Simulation summary

DD-PBE0 on HSE06 geometries gives the nitrogen-nitrogen pair (N_O–N_O) in rutile GeO2 (charge -1, spin 1/2, about C1 symmetry, nucleus: Ge with 5 O at 1.87 to 1.93 Å and 1 N at 1.90 Å, 1.9 Å from the atom with the most spin) a CQ(⁷³Ge) of 33.4 MHz and a Voronoi spin population of the atom of -0.005 electrons.